MS2 run on MgTiNi₄ (F-43m) finished: density of states within about 0.4 eV of the Fermi level = 0.792 states/eV per atom